DFT results

r2SCAN run on trigonal Sn3Co2La9 (space group P-3m1), neutral La vacancy (V_La) (13-fold site), 28 atoms/cell finished: electronic DOS in a window of about ±0.4 eV centered on the Fermi energy = 0.751 states/eV per atom
HSE06 run on orthorhombic RhZrAs (space group Pnma) (remark: doubtful: the average over energy may be far from the value at the Fermi level itself, and can even change the other way) finished: electronic DOS in a window of about ±0.4 eV centered on the Fermi energy = 0.154 states/eV per atom
HSE06 run on Ir3Si (space group I4/mcm), Cd substituting for Ir (12-fold site), 16.7% Cd finished: electronic DOS in a window of about ±0.4 eV centered on the Fermi energy = 0.378 states/eV per atom
HSE12s run on tetragonal Pd2CoFeP2 (space group P-4m2), substitutional Cl on the P site (Cl_P), 1-in-8 replacement finished: electronic DOS in a window of about ±0.4 eV centered on the Fermi energy = 0.279 states/eV per atom
r2SCAN+D3(BJ) run on monoclinic Mo2Ge3 (space group C2/m), neutral interstitial Mo (Mo_i), 30 atoms/cell finished: electronic DOS in a window of about ±0.4 eV centered on the Fermi energy = 0.458 states/eV per atom
r2SCAN run on tetragonal Ir3MoTi4 (space group I4/mmm), neutral Ir vacancy (V_Ir) (site 1 of 2), 32 atoms/cell finished: electronic DOS in a window of about ±0.4 eV centered on the Fermi energy = 0.523 states/eV per atom
r2SCAN run on tetragonal AlPd2Zr3 (space group P4/mmm), substitutional Ta on the Zr site (Ta_Zr) (next to 4 Al, 4 Pd and 4 Zr), 1-in-12 replacement finished: electronic DOS in a window of about ±0.4 eV centered on the Fermi energy = 0.847 states/eV per atom
optPBE-vdW run on tetragonal Sn2Ru (space group I4/mcm) finished: electronic DOS in a window of about ±0.4 eV centered on the Fermi energy = 0.656 states/eV per atom
rMS-RPBEl run on monoclinic Ru2MoZr3Si3 (space group Cm), substitutional Nb on the Zr site (Nb_Zr) (site 1 of 2), 1-in-9 replacement finished: electronic DOS in a window of about ±0.4 eV centered on the Fermi energy = 0.380 states/eV per atom
r2SCAN run on orthorhombic CaVO3 (space group Pnma), Bi substituting for Ca, 1 in 8 finished: electronic DOS in a window of about ±0.4 eV centered on the Fermi energy = 0.371 states/eV per atom, spin polarisation of the electronic states near the Fermi level = 97.64 %, highest spin magnetic moment among all atomic sites = 1.015 Bohr magnetons
PBEsol run on tetragonal Ga12ZrSc3 (space group P4/mmm), neutral Ga vacancy (V_Ga) (site 2 of 5), 32 atoms/cell (remark: doubtful) finished: electronic DOS in a window of about ±0.4 eV centered on the Fermi energy = 0.346 states/eV per atom
r2SCAN run on HfZrTiN3 (space group P-6m2), Ta substituting for Hf (site 1 of 2), 1 in 8 finished: electronic DOS in a window of about ±0.4 eV centered on the Fermi energy = 0.294 states/eV per atom
HSE06 run on Cr8Rh (space group I4/mmm), neutral Cr vacancy (8-fold site), 27-atom cell finished: electronic DOS in a window of about ±0.4 eV centered on the Fermi energy = 0.609 states/eV per atom
LDA run on trigonal Al3Sc9N2 (space group P-3m1), substitutional Cd on the Al site (Cd_Al) (site 2 of 2), 1-in-6 replacement finished: electronic DOS in a window of about ±0.4 eV centered on the Fermi energy = 0.749 states/eV per atom
MS-B86bl run on tetragonal ZnPt2MgSr (space group I-4m2), substitutional Y on the Sr site (Y_Sr), 1-in-5 replacement finished: electronic DOS in a window of about ±0.4 eV centered on the Fermi energy = 0.375 states/eV per atom
PBEsol run on monoclinic RhMo5Nb6 (space group C2/m) finished: electronic DOS in a window of about ±0.4 eV centered on the Fermi energy = 0.599 states/eV per atom
PBEsol run on orthorhombic CoRu5MoW (space group Amm2), substitutional Pd on the Co site (Pd_Co), 1-in-4 replacement finished: electronic DOS in a window of about ±0.4 eV centered on the Fermi energy = 0.852 states/eV per atom
PBEsol run on TaNb3C2 (space group Pmn21) finished: electronic DOS in a window of about ±0.4 eV centered on the Fermi energy = 0.403 states/eV per atom
PBEsol run on trigonal AlV8Nb3 (space group P3m1) finished: electronic DOS in a window of about ±0.4 eV centered on the Fermi energy = 1.124 states/eV per atom
mBEEF run on orthorhombic Ir2La7Te2 (space group Imm2) finished: electronic DOS in a window of about ±0.4 eV centered on the Fermi energy = 0.976 states/eV per atom
v2-sregTM run on rhombohedral Sn4AgAu2 (space group R-3m), substitutional Ga on the Sn site (Ga_Sn) (4-fold site), 6.25% Ga doping finished: electronic DOS in a window of about ±0.4 eV centered on the Fermi energy = 0.391 states/eV per atom
HSE06 run on TaNiP (space group Pnma) finished: electronic DOS in a window of about ±0.4 eV centered on the Fermi energy = 0.193 states/eV per atom
r2SCAN+rVV10 run on trigonal Fe8Nb3Y (space group P3m1), neutral N interstitial (N_i), 36 atoms/cell finished: electronic DOS in a window of about ±0.4 eV centered on the Fermi energy = 0.768 states/eV per atom, spin polarisation of the electronic states near the Fermi level = 13.55 %, total magnetization of the cell = 49.2 Bohr magnetons, highest spin magnetic moment among all atomic sites = 2.699 Bohr magnetons
r2SCAN run on orthorhombic Ga2PdY (space group Cmcm), substitutional Ge on the Ga site (Ge_Ga), 1-in-16 replacement finished: electronic DOS in a window of about ±0.4 eV centered on the Fermi energy = 0.355 states/eV per atom